compound  system  functional  remark  transition level above valence band of 4H-SiC (0/-1) [eV]
a Si dangling bond (backed by three C) with added S near the interface of SiO2 on the polar faces of 4H-SiC  0.8 Å into the 4H-SiC from interface 1, the Si face, (0001), of 4H-SiC against SiO2  HSE  one site in one model; a lower structure may be missing; the passivant also bonds to other atoms; its rebonding leaves an atom further out short of a bond; this method missed its lab check  1.32